Simulation summary

When interstitial Pt in 3C-SiC (F-43m) (in the lowest form on its migration path) is calculated with DFT-r2SCAN (remark: a rival form or path lies close; not checked against measurements), the relaxation volume in charge state +2 with the Fermi level at the valence band maximum is 24.0 Å3 and the defect relaxation volume in charge state +2 at EF = E_CBM is 23.1 Å3. We ran DD-r2SCAN on the lithium–calcium complex (Li_i–Ca_Ga) in monoclinic Ga2O3 (in its lowest form at each charge) (remark: not checked against measurements) and found that its relaxation volume of the defect with charge 0 is 18.2 Å3, its strain derivative of the formation energy in charge state 0 under tensile biaxial strain in the (001) plane is -416 meV/% and its slope of defect formation energy vs. axial tensile strain, uniaxial stress in the [100] direction, q = 0 is -164 meV/%. When C on O's site next to Ti on Hf's site in HfZrO4 (Pc) (an ordered alloy, in its lowest form at each charge) is calculated with DFT-r2SCAN (remark: not checked against measurements), the relaxation volume in charge state +2 with the Fermi level at the valence band maximum is 0.2 Å3, the defect relaxation volume in charge state +2 at EF = E_CBM is 4.3 Å3, the gradient of formation energy against tensile biaxial strain, (001) plane, charge +2, p-type limit (EF at VBM) is -4 meV/% and the slope of defect formation energy vs. tensile strain, uniaxial stress along [100], charge +2, Fermi level at the valence band edge is 14 meV/%. We ran HSEsol on the zirconium–magnesium complex (Zr_In–Mg_In) in cubic In2O3 (in its lowest form at each charge) (remark: not checked against measurements) and found that its relaxation volume in charge state +1 with the Fermi level at the valence band maximum is -3.9 Å3 and its defect relaxation volume in charge state +1 at EF = E_CBM is 1.7 Å3. We ran DFT-PBEsol on a substitutional hafnium dopant (Hf_Nb) in cubic Nb (Im-3m) (remark: a doubtful electronic state; this method missed its lab check) and found that its defect relaxation volume is 3.4 Å3. We ran DFT-PBEsol on interstitial zirconium (Zr_i) in tetragonal rutile SnO2 (in the lowest form on its migration path) (remark: not checked against measurements) and found that its relaxation volume in charge state +4 with the Fermi level at the valence band maximum is 16.8 Å3 and its defect relaxation volume in charge state +4 at EF = E_CBM is 51.1 Å3. When the zirconium–fluorine complex (Zr_Sc–F_O) in cubic Sc2O3 (in its lowest form at each charge) is calculated with DFT-r2SCAN (remark: not checked against measurements), the relaxation volume in charge state +1 with the Fermi level at the valence band maximum is 5.2 Å3 and the defect relaxation volume in charge state +1 at EF = E_CBM is 6.6 Å3. When the nitrogen–nitrogen complex (N_O–N_O) in tetragonal GeO2 (in its lowest form at each charge) is calculated with DD-r2SCAN (remark: not checked against measurements), the relaxation volume of the defect with charge 0 is 4.3 Å3.